Calculated properties

We ran LAK on CaF2-type nickel disilicide (r²SCAN geometry) and found that its v$_F$ (Fermi-surface average) is 7.93 ×10⁵ m/s.
When hexagonal niobium diboride (r²SCAN geometry) is calculated with r2SCAN with spin–orbit coupling, the v$_F$ (Fermi-surface average) is 9.17 ×10⁵ m/s.
When Chevrel-phase Mo$_6$NaSe$_8$ (r²SCAN geometry) is calculated with PBEsol, the v$_F$ (Fermi-surface average) is 1.79 ×10⁵ m/s.
We ran HSE06 on L12 YPd3 [Pm-3m] (r2SCAN structure) and found that its v$_F$ (Fermi-surface average) is 8.89 ×10⁵ m/s.
When RhNb [#123] (r²SCAN geometry) is calculated with PBEsol (remark: the lattice has imaginary phonons at 295 K in one or more functionals), the v$_F$ (Fermi-surface average) is 6.71 ×10⁵ m/s.
When Al$_2$Ag$_3$La [#191] (r²SCAN geometry) is calculated with HSE06, the v$_F$ (Fermi-surface average) is 6.71 ×10⁵ m/s.
When rutile niobium dioxide (r²SCAN geometry) is calculated with r2SCAN with spin–orbit coupling (remark: the lattice has imaginary phonons at 295 K in one or more functionals), the v$_F$ (Fermi-surface average) is 4.87 ×10⁵ m/s.
When Al$_3$Zr$_3$C$_5$ [#194] (r²SCAN geometry) is calculated with PBEsol, the v$_F$ (Fermi-surface average) is 7.58 ×10⁵ m/s.
When MgCo6Ge6 [P6/mmm] (r2SCAN structure) is calculated with r2SCAN with spin–orbit coupling, the v$_F$ (Fermi-surface average) is 5.13 ×10⁵ m/s.
When PtSrSi [#198] (r²SCAN geometry) is calculated with HSE06, the v$_F$ (Fermi-surface average) is 6.98 ×10⁵ m/s.
We ran LAK on Ni3Sn4 [C2/m] (r2SCAN structure, axes b < c < a) and found that its v$_F$ (Fermi-surface average) is 6.93 ×10⁵ m/s.
When AlPdCa [#57] (r2SCAN-optimized geometry with lattice parameters c < a < b) is calculated with r2SCAN with spin–orbit coupling, the v$_F$ (Fermi-surface average) is 6.04 ×10⁵ m/s.